DFT results

[GFN1-xTB (tight binding)] Ge5Si (Imm2), +1.5% biaxial strain in the (001) plane, other dimensions held (remark: doubtful: the gap is so narrow that the bands may be inverted): hole mass (harmonic mean over directions) = 0.035 m_e
[DFT-PBE] In2Ga3Al3N8 (Cm), +1.5% uniaxial strain along [001], other dimensions held (remark: doubtful: the differences between the cells may be largely numerical noise or rounding): hole mass (harmonic mean over directions) = 0.505 m_e
[DFT (LDA)] Pb2ZrTiO6 (P4/mmm), at 12 GPa: hole mass (harmonic mean over directions) = 0.363 m_e
[DFT-r2SCAN] cubic NaTaO3 (Pm-3m), +3% biaxial strain in the (001) plane, other dimensions held (remark: doubtful): hole mass (harmonic mean over directions) = 1.678 m_e
[rev-vdW-DF2] WMoO6, sheet, +0.5% uniaxial strain along a shortest lattice vector: hole mass (harmonic mean over directions) = 1.142 m_e, energy relative to the unstrained cell = 0.252 meV/atom, uniaxial stress, positive in tension = 0.910 N/m
[DFT-r2SCAN] BaS2 (C2/c), +2.25% shear strain between [100] and [010] (remark: doubtful): hole mass (harmonic mean over directions) = 1.532 m_e
[DFT-PBEsol] Ta2O5 (Pmmn), -0.5% biaxial strain in the (010) plane: hole mass (harmonic mean over directions) = 2.094 m_e
[DFT (LDA)] NaNCO (R3m): hole mass (harmonic mean over directions) = 2.385 m_e
[GLLB-SC] PbSnF2Br2 (P4mm), on the lattice of PbSnF2Cl2: hole mass (harmonic mean over directions) = 1.274 m_e
[vdW-DF-cx] AgSbCl4 (C2/m), +1% biaxial strain in the (100) plane (remark: doubtful): hole mass (harmonic mean over directions) = 2.138 m_e
[GLLB-SC] Pb3TiF10 (Pmmm): hole mass (harmonic mean over directions) = 2.154 m_e
[DFT-PBEsol] HfZr2TiO8 (C222), +1% biaxial strain in the (001) plane (remark: doubtful): hole mass (harmonic mean over directions) = 2.905 m_e